MgO2Sn in Pm, In dopant on a Sn site (site 2 of 3), 1 in 6
functional: vdW-DF2
net spin moment of the cell: 0.905 μB
largest spin moment on one atom: 0.264 μB

GaAlO3 in R-3, neutral Al vacancy, 40-atom cell
functional: DFT (PBE)
net spin moment of the cell: 3 μB
largest spin moment on one atom: 0.249 μB

defect chalcopyrite Ga2HgSe4 in I-4, Bi dopant on a Se site, 5% Bi
functional: DFT (PBEsol)
remark: doubtful: the moment doesn't fit the electron count, so bands are partly filled on this k-mesh
net spin moment of the cell: 0.879 μB
largest spin moment on one atom: 0.133 μB

Ge3N4 in P31c, O substituting for N (site 3 of 4), 1 in 16
functional: DFT (PBE)
remark: doubtful
net spin moment of the cell: 0.277 μB
largest spin moment on one atom: 0.018 μB

AlGaInN3 in P3m1, C dopant on a N site (next to 1 Ga and 3 In), 1 in 18
functional: HSE06+D3(BJ)
remark: doubtful
net spin moment of the cell: 0.000 μB
largest spin moment on one atom: 0.000 μB

LiScS2 in R-3m, P substituting for S, 1 in 26
functional: RPBE
remark: doubtful: the moment doesn't fit the electron count, so bands are partly filled on this k-mesh
net spin moment of the cell: 0.819 μB
largest spin moment on one atom: 0.155 μB

Al2S3 in Cc, I dopant on a S site (site 3 of 3), 1 in 18
functional: DFT (PBE)
net spin moment of the cell: 1 μB
largest spin moment on one atom: 0.173 μB

MgPb2SeTe2 in P3m1, In dopant on a Pb site (next to 6 Te), 1 in 8
functional: DFT (PBE)
remark: doubtful: the moment doesn't fit the electron count, so bands are partly filled on this k-mesh
net spin moment of the cell: 0.831 μB
largest spin moment on one atom: 0.187 μB

Ga3InSe3Te in P3m1, Cd dopant on an In site, 1 in 4
functional: DFT (LDA)
remark: doubtful: the moment doesn't fit the electron count, so bands are partly filled on this k-mesh
net spin moment of the cell: 0.555 μB
largest spin moment on one atom: 0.163 μB

SiO2 in P3121, neutral H interstitial, 27-atom cell
functional: DFT (PBE)
net spin moment of the cell: 1 μB
largest spin moment on one atom: 0.072 μB

ISbSe in Pnma, As dopant on a Se site, 1 in 8
functional: optB88-vdW
remark: doubtful
net spin moment of the cell: 0.497 μB
largest spin moment on one atom: 0.135 μB

Cd3SSe2 in Cm, neutral Cd vacancy (site 4 of 6), 36-atom cell
functional: DFT (PBEsol)
remark: doubtful
net spin moment of the cell: 0.340 μB
largest spin moment on one atom: 0.055 μB

GeSi5N8 in Pm, C substituting for N (site 6 of 8), 1 in 16
functional: DFT (PBEsol)
net spin moment of the cell: 1 μB
largest spin moment on one atom: 0.365 μB

SSe5Sn3 in P3m1, As dopant on a Se site (site 5 of 5), 1 in 20
functional: PBE+D3(BJ)
remark: doubtful: the moment doesn't fit the electron count, so bands are partly filled on this k-mesh
net spin moment of the cell: 0.779 μB
largest spin moment on one atom: 0.144 μB

H3KV in Pm-3m, Cr dopant on a vanadium site, 1 in 8
functional: DFT (PBE)
net spin moment of the cell: 1 μB
largest spin moment on one atom: 3.584 μB

Ga2S2Te in I41md, Pb dopant on a Ga site, 1 in 12
functional: DFT (PBE)
net spin moment of the cell: 1 μB
largest spin moment on one atom: 0.177 μB